{"compound": "KLi2Sb", "space_group": "Fm-3m", "method": "r2SCAN", "electron density-of-states effective mass [m0]": 1.57, "effective electron mass m_n* in the direction of lowest mass [m0]": 0.475, "maximum directional electron effective mass [m0]": 0.475, "interband spacing to the next-higher band at the electron band edge [eV]": 0.48, "m*_DOS,h [m0]": 0.931, "effective hole mass m_h* along the direction of smallest mass [m0]": 0.438}
{"compound": "Sn2SI2", "space_group": "R-3m", "method": "r2SCAN", "electron density-of-states effective mass [m0]": 0.29, "effective electron mass m_n* in the direction of lowest mass [m0]": 0.27, "maximum directional electron effective mass [m0]": 0.44, "interband spacing to the next-higher band at the electron band edge [eV]": 0.79, "m*_DOS,h [m0]": 0.24, "effective hole mass m_h* along the direction of smallest mass [m0]": 0.22}
{"compound": "Sr2CdWO6", "space_group": "P21/c", "method": "r2SCAN", "electron density-of-states effective mass [m0]": 2.13, "effective electron mass m_n* in the direction of lowest mass [m0]": 1.39, "maximum directional electron effective mass [m0]": 5.38, "interband spacing to the next-higher band at the electron band edge [eV]": 0.16, "m*_DOS,h [m0]": 4.95, "effective hole mass m_h* along the direction of smallest mass [m0]": 2.39}
{"compound": "Bi2OS2", "space_group": "P4/nmm", "method": "r2SCAN", "electron density-of-states effective mass [m0]": 1.50, "effective electron mass m_n* in the direction of lowest mass [m0]": 0.17, "maximum directional electron effective mass [m0]": 24.61, "interband spacing to the next-higher band at the electron band edge [eV]": 0.16, "m*_DOS,h [m0]": 1.25, "effective hole mass m_h* along the direction of smallest mass [m0]": 0.16}
{"compound": "KMn2SbSe", "space_group": "I4mm", "method": "r2SCAN+rVV10", "electron density-of-states effective mass [m0]": 2.05, "effective electron mass m_n* in the direction of lowest mass [m0]": 1.26, "maximum directional electron effective mass [m0]": 1.46, "interband spacing to the next-higher band at the electron band edge [eV]": 0.26, "m*_DOS,h [m0]": 1.51, "effective hole mass m_h* along the direction of smallest mass [m0]": 0.27}
{"compound": "HfSb2O6", "space_group": "P3", "method": "r2SCAN+rVV10", "electron density-of-states effective mass [m0]": 1.19, "effective electron mass m_n* in the direction of lowest mass [m0]": 0.64, "maximum directional electron effective mass [m0]": 0.77, "interband spacing to the next-higher band at the electron band edge [eV]": 1.73, "m*_DOS,h [m0]": 0.64, "effective hole mass m_h* along the direction of smallest mass [m0]": 0.44}
{"compound": "demicheleite-(I) (bismuth thioiodide)", "method": "r2SCAN+rVV10", "electron density-of-states effective mass [m0]": 1.18, "effective electron mass m_n* in the direction of lowest mass [m0]": 0.24, "maximum directional electron effective mass [m0]": 1.41, "interband spacing to the next-higher band at the electron band edge [eV]": 0.10, "m*_DOS,h [m0]": 4.23, "effective hole mass m_h* along the direction of smallest mass [m0]": 0.90}
{"compound": "iron monoselenide", "space_group": "P4/nmm", "method": "r2SCAN", "electron density-of-states effective mass [m0]": 7.188, "effective electron mass m_n* in the direction of lowest mass [m0]": 2.082, "maximum directional electron effective mass [m0]": 6.404, "interband spacing to the next-higher band at the electron band edge [eV]": 0.24, "m*_DOS,h [m0]": 4.086, "effective hole mass m_h* along the direction of smallest mass [m0]": 1.404}
{"compound": "MgAs2O4", "space_group": "P21/c", "method": "r2SCAN", "electron density-of-states effective mass [m0]": 3.52, "effective electron mass m_n* in the direction of lowest mass [m0]": 0.68, "maximum directional electron effective mass [m0]": 27.49, "interband spacing to the next-higher band at the electron band edge [eV]": 0.03, "m*_DOS,h [m0]": 8.90, "effective hole mass m_h* along the direction of smallest mass [m0]": 2.42}
{"compound": "Ge2P2Se6", "space_group": "R-3", "method": "r2SCAN+rVV10", "electron density-of-states effective mass [m0]": 0.72, "effective electron mass m_n* in the direction of lowest mass [m0]": 0.30, "maximum directional electron effective mass [m0]": 3.18, "interband spacing to the next-higher band at the electron band edge [eV]": 1.09, "m*_DOS,h [m0]": 4.52, "effective hole mass m_h* along the direction of smallest mass [m0]": 0.69}
{"compound": "Sr3SnS4", "space_group": "Pm-3m", "method": "r2SCAN+rVV10", "electron density-of-states effective mass [m0]": 0.77, "effective electron mass m_n* in the direction of lowest mass [m0]": 0.24, "maximum directional electron effective mass [m0]": 0.24, "interband spacing to the next-higher band at the electron band edge [eV]": 0.00, "m*_DOS,h [m0]": 0.07, "effective hole mass m_h* along the direction of smallest mass [m0]": 0.08}
{"compound": "SrAl4O7", "space_group": "C2/c", "method": "r2SCAN", "electron density-of-states effective mass [m0]": 0.44, "effective electron mass m_n* in the direction of lowest mass [m0]": 0.42, "maximum directional electron effective mass [m0]": 0.45, "interband spacing to the next-higher band at the electron band edge [eV]": 2.68, "m*_DOS,h [m0]": 6.55, "effective hole mass m_h* along the direction of smallest mass [m0]": 0.69}